We ran HSE06, on the structure from r2SCAN+U on TiNbO4 (#109) and found that its HSE06 electronic dielectric constant is 5.83.
We ran Boltzmann equation in r2SCAN on Al2WO6 (#136) (temperature: 300) and found that its r²SCAN-calculated mean κph at 300 K is 14.1 W/mK, its lowest directional κL at 300 K (r2SCAN, phonon BTE) is 12.96 W/mK, its κL,max/κL,min at 300 K (r2SCAN, BTE) is 1.13, its mean relative phonon linewidth at 300 K (BTE, r2SCAN) is 1.43 % and its relative coherence contribution to the lattice thermal conductivity at 300 K (BTE, r2SCAN) is 4.15 %.
We ran HSE06 hybrid DFT on PbBi4Mg2Ti3O15 (#1) and found that its enthalpy of formation is -2.1 eV per atom.
When MgSnN2 (#115) (temperature: 300) is calculated with Boltzmann equation in r2SCAN+rVV10, the isotropically averaged lattice contribution to the thermal conductivity at 300 K (vdW-corrected r2SCAN) is 82.1 W/mK, the lowest directional κL at 300 K (r2SCAN, phonon BTE) is 56.24 W/mK, the κL,max/κL,min at 300 K (r2SCAN, BTE) is 1.69, the mean relative phonon linewidth at 300 K (BTE, r2SCAN) is 0.30 % and the relative coherence contribution to the lattice thermal conductivity at 300 K (BTE, r2SCAN) is 0.13 %.
We ran the Boltzmann equation for a metal (r2SCAN, scaled by Ziman's formula, with PBEsol's spin-orbit correction) on HfTiN2 (P63/mmc) (spin-orbit: if heavy) and found that its r2SCAN Ziman electron-phonon resistivity at 77 K, SOC-corrected where applicable is 4.24 μΩ cm.
We ran r2SCAN meta-GGA on Zr2CBr2 (P-3m1) (spin-orbit: if heavy) and found that its r2SCAN resistivity of a square wire of width 8 nm at 300 K, including any spin-orbit correction is 57.3 μΩ cm.
When Zr(SeO3)2 (R-3) is calculated with r2SCAN+rVV10, the modulus of elasticity in shear is 17 GPa and the tensile modulus is 39 GPa.
We ran HSE06 hybrid DFT on BeGa2O4 (#122) (temperature: 300) and found that its phonon thermal conductivity in the direction of highest conductivity at 300 K from HSE06 Boltzmann transport calculations is 27.20 W/mK, its mean lattice contribution to the thermal conductivity at 300 K with all elements monoisotopic (Boltzmann equation, HSE06) is 26.60 W/mK, its relative contribution of four-phonon processes to the scattering of heat-carrying modes at 300 K, from the Boltzmann transport equation with HSE06 is 2.9 %, its HSE06 BTE mean free path Λ50 at 50% thermal conductivity accumulation at 300 K is 100.0 nm, its lattice thermal conductivity along the a axis at 300 K from the Boltzmann transport equation with HSE06 is 25.54 W/mK and its lattice thermal conductivity along the b axis at 300 K from the Boltzmann transport equation with HSE06 is 25.54 W/mK.
We ran r2SCAN meta-GGA on CuAlGeSiAs4 (#82) (gap: HSE06, wavelength: 193, thickness: 500) and found that its calculated EP at the smallest direct gap is 8.10 eV.
When Cs2TlGe3F9 (#1) is calculated with r2SCAN, of the electrons alone, at long wavelengths, the double refraction is 0.059 and the refractive index is 1.592.
We ran r2SCAN meta-GGA on HfTi5GaSbH2 (#123) and found that its net spin moment is 0.0 μB/atom.
When Hf8C5 (R-3m) is calculated with r2SCAN meta-GGA, the crystallographic density Dx is 12.48 g/cm³, the energy relative to the most stable decomposition products is 26 meV per atom, the cohesion energy is 7.71 eV per atom and the density of states at the Fermi energy is 0.30 per eV per atom.
When Hf3Be2Ge2 (#71) is calculated with r2SCAN meta-GGA, the modulus of elasticity in shear is 112 GPa and the tensile modulus is 267 GPa.
We ran r2SCAN meta-GGA on TiVOs6B16 (#160) and found that its minimum over directions of the r2SCAN phonon-limited resistivity ρ at 300 K is 38.39 μΩ cm.
When the Sr2Ta2O7(1 1 0) surface (#227) is calculated with r2SCAN meta-GGA (remark: may be polar), the γ_surf is 1.6 J/m^2.
When Ca7Si3O (Cmcm) is calculated with an independent-particle absorption spectrum (r2SCAN, shifted to HSE06's gap), the photon energy at α = 1 × 10⁴ cm⁻¹ is 0.22 eV, the long-wavelength birefringence in the independent-particle approximation is 2.280, the variation of the optical absorption onset with polarisation is 0.40 eV, the independent-particle refractive index in the long-wavelength limit is 4.50, the electronic contribution to the relative permittivity at the independent-particle level is 20.23 and the photovoltaic efficiency limit for an absorber thickness of 50 nm is 1.1 %.
We ran r2SCAN meta-GGA on the (001) surface of Sc2GeSiO2 (P-4m2) and found that its γ_surf is 1.5 J/m^2.
When Cu4MoO5 (#82) is calculated with r2SCAN+rVV10, the atomic volume is 13 Å3/atom.
When Sm6CrO12 (#148) is calculated with r2SCAN meta-GGA (remark: 4f moments left out), the net spin moment is 0.0 μB/atom.
When Cs2KGaS3 (#14) (temperature: 300) is calculated with Boltzmann equation in PET-MAD, on a structure that the potential relaxed and DFT didn't, the MLIP-BTE average phonon linewidth normalized by frequency at 300 K is 9.81 %.
We ran r2SCAN meta-GGA on V5S8 (#12) and found that its crystallographic density Dx is 3.41 g/cm³, its energy relative to the most stable decomposition products is 34 meV per atom and its cohesion energy is 4.78 eV per atom. As measured, it has a density of 3.9 g/cm³ (single crystal, F2/m setting, measured density).
We ran r2SCAN+U on HfV3O8 (#7) and found that its crystallographic density Dx is 6.01 g/cm³ and its energy relative to the most stable decomposition products is 52 meV per atom.
We ran r2SCAN+rVV10 on MgTlAlGeAs4 (#82) and found that its B0 is 62 GPa.
We ran HSE06 hybrid DFT on Zn5O4F2 (#38) and found that its calculated band gap is 2.9 eV.
We ran r2SCAN meta-GGA on calciborite (CaB2O4) (Pccn) and found that its crystallographic density Dx is 2.88 g/cm³, its energy relative to the most stable decomposition products is -10 meV per atom and its cohesion energy is 6.62 eV per atom. In experiments on it, the density is 2.88 g/cm³ (calciborite, measured specific gravity).
We ran r2SCAN meta-GGA on Mn3Al5N8 (#156) and found that its atomic volume is 11 Å3/atom.
When Mn5Ni (#38) is calculated with r2SCAN meta-GGA, the B0 is 95 GPa.
When Na3In5F12 (Im-3) (wavelength: 633, thickness: 10) is calculated with r2SCAN+rVV10, from the optical spectrum, the free-carrier plasma frequency ωp is 2.43 eV.
When KVO2 (#12) (temperature: 300) is calculated with Boltzmann equation in the hybrid HSE06 (remark: without scattering by spins), the direction-averaged lattice thermal conductivity κ_lat at 300 K from the HSE06 phonon BTE is 8.55 W/mK, the lowest principal lattice thermal conductivity κ_lat at T = 300 K with the HSE06 hybrid functional is 6.75 W/mK and the ratio of the largest to the smallest principal lattice thermal conductivity at 300 K calculated with the HSE06 hybrid functional is 1.5.
We ran r2SCAN with the gap of HSE06, with independent particles on Cu3InTe2I2 (#115) and found that its extinction coefficient κ of the film at a wavelength of 248 nm is 1.58 and its film refractive index at 248 nm is 2.79.
We ran r2SCAN meta-GGA on the SrNi2Ge(11-24) surface (#194) (spin-unpolarized) and found that its γ_surf is 1.2 J/m^2.
When Ni14GaAs (#123) is calculated with phonons alone in PBEsol, with the spins held in order, at 300 K, the mean free path of conduction electrons at 300 K limited by lattice vibrations alone is 11.5 nm and the phonon-limited electrical resistivity at 300 K is 14.46 μΩ cm.